compound; space group; system; theory; remark; result
H|Ge1Si1|Cl at −2.5% strain with 16.5×10¹² holes per cm²; -; -; VASP (PBE, rigid bands); -; Stark shift ΔEg 44 meV
YRbS2; P-3m1, trigonal; -; r²SCAN+rVV10; -; ΔHf -2.14 eV per atom
Pb3B2O6(001) surface; C2/m, monoclinic; -; HSE06, as a correction to r²SCAN+rVV10; -; "ionization energy (HSE06) 5.68 eV; HSE06 electron affinity 1.95 eV"
LuNaTe2; R-3m, rhombohedral; gap: HSE06, wavelength: 589, thickness: 500; r²SCAN with independent particles and HSE06's gap, where absorption reaches 1 per μm; by direct transitions alone, 1.30 eV above the indirect gap; photon energy at which the absorption coefficient reaches 1 μm⁻¹ 3.25 eV
NbBaF6; R-3m, rhombohedral; -; DFT-r2SCAN; the magnetic order is undecided; "largest local moment 0.48 μB; saturation magnetic polarisation Js 0.10 T; magnetic energy difference ΔE = E_other − EFM (lowest-energy other order) 0.0 meV per magnetic atom"
GaSb, doped with 10^20.03 cm⁻³ Zn, grown at 675 °C with anion share 0.85 and 10^−3 bar of hydrogen, annealed at 400 °C; -; -; HSE (33% exact exchange) defect energies in mass action; in holes, at the solubility limit; log10 doping limit (cm⁻³) 20.51
CoBrCl; Pmm2; -; r²SCAN+rVV10; -; net magnetic moment μ 0.00 μ_B/atom
2H-AlAuO2; P6_3/mmc, hexagonal; start: r²SCAN; GW (G₀W₀@r²SCAN); -; calculated band-gap energy 1.89 eV
Ba3BO3P; P6_3/mmc, hexagonal; -; DFT-r2SCAN; -; "crystallographic density Dx 4.65 g/cm^3; energy above the convex hull of competing phases -38 meV/atom; atomisation energy per atom 5.53 eV per atom"
Cs2B9C2N7; Amm2, orthorhombic; -; DFT-r2SCAN; -; volume 15.3 Å³/atom
dilute Tl in Cu (450 °C, −0.5 GPa); -; -; our DFT code (LDA); positive pressure is hydrostatic tension; "solute–vacancy exchange barrier 0.317 eV; relaxation volume of the solute 11.8 Å^3; effective attempt frequency 2.20 THz; log10 of the impurity diffusion coefficient in cm² s⁻¹ -14.29"
WNb3B4; Amm2, orthorhombic; -; DFT-r2SCAN; -; ΔHf -0.75 eV per atom